1. MgZn4Se4Te in Imm2, -3.6% biaxial strain in the (001) plane, other dimensions held: r2SCAN meta-GGA (remark: doubtful) harmonic average of the effective mass of holes over crystal directions 0.365 m0
2. LaOH in F$\bar{4}$3m: GGA-PBEsol harmonic average of the effective mass of holes over crystal directions 1.375 m0
3. post-aragonite CaCO3 in Pmmn, at 2 GPa: GGA-PBEsol (remark: doubtful) harmonic average of the effective mass of holes over crystal directions 1.339 m0
4. SnMg$_3$Si$_2$O$_8$ in C2/m, (100) plane strained biaxially by +1%: GGA-PBEsol harmonic average of the effective mass of holes over crystal directions 2.355 m0, elastic strain energy 1.345 meV per atom, mean in-plane stress σ$_∥$ (positive = tensile) 1.889 GPa
5. SrCaF4 in P4/mmm, -1% biaxial strain in the (001) plane: GGA-PBEsol (remark: doubtful) harmonic average of the effective mass of holes over crystal directions 2.256 m0
6. hexachlorobenzene (C$_6$Cl$_6$): MVS (remark: doubtful) harmonic average of the effective mass of holes over crystal directions 2.480 m0
7. Sc$_2$S$_2$Te in Immm: rev-vdW-DF2 harmonic average of the effective mass of holes over crystal directions 0.260 m0, isotropic shear modulus μ (Hill approximation) 33.08 GPa, E$_{Hill}$ 82.31 GPa, isotropic Poisson ratio (VRH) 0.244, longitudinal sound speed in the polycrystalline material 5.074 km/s
8. cesium sodium selenide (Cs$_3$NaSe$_4$) in Immm, keeping the Cs$_3$NaTe$_4$ lattice: AM05 harmonic average of the effective mass of holes over crystal directions 1.800 m0
9. gold rhodium oxide (AuRhO$_2$) in R$\bar{3}$m, [1$\bar{1}$00], [0001] shear strain component = +5.4%: DFT-LDA (remark: doubtful: the gap is so narrow that the bands may be inverted) harmonic average of the effective mass of holes over crystal directions 2.011 m0
10. lanthanum scandium sulfide (LaSc$_3$S$_6$) in Imm2: SCAN harmonic average of the effective mass of holes over crystal directions 0.628 m0
11. GdOH in R-3m, +3% biaxial strain in the (0001) plane: HSE06 hybrid DFT harmonic average of the effective mass of holes over crystal directions 0.788 m0, highest spin magnetic moment among all atomic sites 6.848 μB
12. C4H14I2CoN2O6 in P21/c: HSE06 hybrid DFT harmonic average of the effective mass of holes over crystal directions 1.762 m0, highest spin magnetic moment among all atomic sites 2.696 μB
13. barium strontium calcium telluride (Ba$_2$SrCaTe$_4$) in P2/m: SCAN harmonic average of the effective mass of holes over crystal directions 0.413 m0
14. YBrClI in P-1, -1% uniaxial strain along [010]: r2SCAN+D3(BJ) (remark: doubtful) harmonic average of the effective mass of holes over crystal directions 0.787 m0
15. SiO2 in P42/mnm, on the lattice of GeO2: WC harmonic average of the effective mass of holes over crystal directions 1.319 m0
16. cadmium mercury zinc telluride (CdHg$_2$ZnTe$_4$) in R3m: r2SCAN meta-GGA (remark: doubtful: the gap is so narrow that the bands may be inverted) harmonic average of the effective mass of holes over crystal directions 0.061 m0
17. SiS$_2$ in C2/m: PBEsol+D3(BJ) (remark: doubtful) harmonic average of the effective mass of holes over crystal directions 0.405 m0
18. tetragonal TiPbO$_3$ in P4mm: r2SCAN+SOC harmonic average of the effective mass of holes over crystal directions 0.542 m0
19. C$_2$H$_9$N$_4$O$_4$As in Cc: r2SCAN+D3(BJ) (remark: doubtful) harmonic average of the effective mass of holes over crystal directions 4.291 m0
20. silver manganese chloride (Ag$_2$MnCl$_4$) in I$\bar{4}$: HSE06 hybrid DFT harmonic average of the effective mass of holes over crystal directions 1.217 m0, highest spin magnetic moment among all atomic sites 4.537 μB
21. P in R$\bar{3}$m, at a pressure of 2 GPa: r2SCAN+D3(BJ) (remark: doubtful: two programs disagree under rVV10) harmonic average of the effective mass of holes over crystal directions 1.544 m0; vs experiment: P (black phosphorus, Cmce) at ambient pressure: hole mass 0.238 m_e (single crystal, cyclotron mass, field perpendicular to ac plane, 10.4 meV, cyclotron resonance)
22. POI$_3$ in Pmn2$_1$: r2SCAN+D3(BJ) harmonic average of the effective mass of holes over crystal directions 1.100 m0
23. Zn$_3$Mg$_2$S$_2$Se$_3$ in Imm2, (010) plane strained biaxially by +2%: GGA-PBEsol harmonic average of the effective mass of holes over crystal directions 0.396 m0, elastic strain energy 6.132 meV per atom, mean in-plane stress σ$_∥$ (positive = tensile) 2.172 GPa
24. SnMg$_2$SiN$_4$ in I$\bar{4}$2m, at a pressure of 1.5 GPa: optB88-vdW harmonic average of the effective mass of holes over crystal directions 1.401 m0